Computed values

At the TPSSh level, As2In3NaS2 in P-4m2 shows a calculated band gap of 1.14 eV. According to r²SCAN+rVV10, Sc3Hf2TaCo6 in Cmmm has a calculated band gap of 0.00 eV. At the MVS level, YScTi2V2Ir4 in C222 shows a calculated band gap of 0.00 eV. At the HSE06 level, BrCl3Cs2I2Sn in Fmm2 shows a calculated band gap of 2.35 eV. At the HSE06 level, Zr2Au4Mg3 in P-3m1 shows a calculated band gap of 0.00 eV. In experiments on ZrO2 (phase not stated), the band gap is 5.6 eV (nominal reported gap). At the mBJ level, ZrO2 in Pca21 shows a calculated band gap of 4.85 eV. According to PBEsol+DMFT, CaMn2Sn2 in Fmmm (keeping the CaAg2Sn2 lattice) has a calculated band gap of 0.00 eV. According to r2SCAN, TaWN2 in P-6m2 (-3.6% biaxial strain in the (0001) plane, other dimensions held) has a calculated band gap of 0.00 eV. At the HSE06 level, rhombohedral perovskite potassium niobate (+1.5% [11-20]/[1-100] shear strain) shows a calculated band gap of 3.83 eV. In experiments on Kr (solid), the band gap is 11.6 eV (ionization to conduction band bottom). At the mBEEF level, Kr in Fm-3m shows a calculated band gap of 7.87 eV. At the HSE03 level, Zr2Nb3CrN6 in P3m1 (spins alternating (0001) planes) shows a calculated band gap of 0.00 eV. At the HSEsol level, Ca6Eu in R-3 shows a calculated band gap of 0.00 eV. At the PBEsol level, Ag3CrTe4 in Ima2 shows a calculated band gap of 0.00 eV. At the WC level, As2Li3Y in P-3m1 (keeping the Li3AcAs2 lattice) shows a calculated band gap of 0.39 eV. According to LDA, Ta2MoMn in Fm-3m has a calculated band gap of 0.00 eV. When Ta (Im-3m) is measured, the band gap is 0 eV (a metal, no gap). At the r2SCAN level, face-centered cubic tantalum shows a calculated band gap of 0.00 eV.